formula	symmetry	case	functional	remark	result	measured
LaAgIn5	P4/mmm	-	HSE	-	C33 90.47 GPa; C44 16.07 GPa; Poisson's ratio (Hill) 0.316; longitudinal acoustic velocity (polycrystalline average) 3.335 km/s; polycrystalline shear wave velocity 1.731 km/s; ΘD (elastic) 194.7 K	-
AlInSi₂S₆	P312	-	PBEsol+D3	-	C33 46.16 GPa; C44 9.34 GPa; Poisson's ratio (Hill) 0.262	-
6H-SiC	P63mc	-	HSE	-	C33 579.1 GPa; C44 173.5 GPa; Poisson's ratio (Hill) 0.165; calculated Vickers hardness (empirical relation) 30.40 GPa; longitudinal acoustic velocity (polycrystalline average) 12.44 km/s; polycrystalline shear wave velocity 7.884 km/s	C33 = 553 GPa (6H), C44 = 168 GPa (6H, 70 to 300 K), Poisson's ratio = 0.16 (α (mainly 6H), ceramic, hot-pressed, Al-based sintering aid, ultrasonic wave speeds), Knoop hardness = 2480 kgf/mm² (6H), longitudinal speed of sound = 13.26 km/s (6H, 300 K); SiC (phase not stated): transverse speed of sound = 7.27 km/s (approximate)
Hf₃Ti₃CoSb₂	P6̄2m	with the lattice vectors of Hf₃Zr₃CoSb₂	r²SCAN	-	C33 133.2 GPa; C44 58.69 GPa; Poisson's ratio (Hill) 0.236; longitudinal acoustic velocity (polycrystalline average) 4.236 km/s; polycrystalline shear wave velocity 2.489 km/s; ΘD (elastic) 298.5 K	-
SrAgAl	P-62m	-	r²SCAN	-	C33 92.39 GPa; C44 32.16 GPa; Poisson's ratio (Hill) 0.284; longitudinal acoustic velocity (polycrystalline average) 3.873 km/s; polycrystalline shear wave velocity 2.126 km/s; ΘD (elastic) 241.6 K	-
Mg₂SSe	P3m1	-	r²SCAN	-	C33 83.60 GPa; C44 17.75 GPa; Poisson's ratio (Hill) 0.344; longitudinal acoustic velocity (polycrystalline average) 5.442 km/s; polycrystalline shear wave velocity 2.657 km/s; ΘD (elastic) 306.6 K	-
HfFePtSi2	I-4m2	on the lattice of HfFeNiSi2	GGA-PBEsol	-	C33 503.2 GPa; C44 121.7 GPa; Poisson's ratio (Hill) 0.317; longitudinal acoustic velocity (polycrystalline average) 6.187 km/s; polycrystalline shear wave velocity 3.200 km/s; ΘD (elastic) 451.9 K	-
Ti₂WP₂	P4/mbm	-	HSE	-	C33 316.9 GPa; C44 131.5 GPa; Poisson's ratio (Hill) 0.251; longitudinal acoustic velocity (polycrystalline average) 6.657 km/s; polycrystalline shear wave velocity 3.837 km/s; ΘD (elastic) 528.2 K	-
AuCu₈	I4/mmm	-	GGA-PBEsol	-	C33 209.1 GPa; C44 84.29 GPa; Poisson's ratio (Hill) 0.352; longitudinal acoustic velocity (polycrystalline average) 4.737 km/s; polycrystalline shear wave velocity 2.261 km/s; ΘD (elastic) 330.8 K	-
MoV2N	P4/nmm	-	r²SCAN	doubtful	C33 410.2 GPa	-
Mg₂ZrSiO₆	R3	-	r²SCAN	-	C33 346.2 GPa; C44 120.7 GPa; Poisson's ratio (Hill) 0.264; longitudinal acoustic velocity (polycrystalline average) 9.125 km/s; polycrystalline shear wave velocity 5.171 km/s; ΘD (elastic) 795.1 K	-
Ta5CoSi2	P-4m2	-	r²SCAN	-	C33 454.1 GPa; C44 49.40 GPa; Poisson's ratio (Hill) 0.322; longitudinal acoustic velocity (polycrystalline average) 4.912 km/s; polycrystalline shear wave velocity 2.516 km/s; ΘD (elastic) 335.8 K	-
RuZn₄Cd₂	I4/mmm	-	r²SCAN	-	C33 140.9 GPa; C44 64.14 GPa; Poisson's ratio (Hill) 0.307; longitudinal acoustic velocity (polycrystalline average) 4.490 km/s; polycrystalline shear wave velocity 2.372 km/s; ΘD (elastic) 307.9 K	-
Cd₄STe₃	P3m1	-	r²SCAN	-	C33 74.06 GPa; C44 11.88 GPa; Poisson's ratio (Hill) 0.355; longitudinal acoustic velocity (polycrystalline average) 3.366 km/s; polycrystalline shear wave velocity 1.595 km/s; ΘD (elastic) 167.1 K	-
La2CoAuC	P4/mmm	-	HSE	-	C33 289.5 GPa; C44 22.11 GPa; Poisson's ratio (Hill) 0.320; longitudinal acoustic velocity (polycrystalline average) 4.230 km/s; polycrystalline shear wave velocity 2.178 km/s; ΘD (elastic) 263.9 K	-
Zr₂AlO	P6₃/mmc	with the lattice vectors of Ti₂AlO	HSE	-	C33 499.8 GPa; C44 223.0 GPa; Poisson's ratio (Hill) 0.316; longitudinal acoustic velocity (polycrystalline average) 8.517 km/s; polycrystalline shear wave velocity 4.420 km/s; ΘD (elastic) 632.2 K	-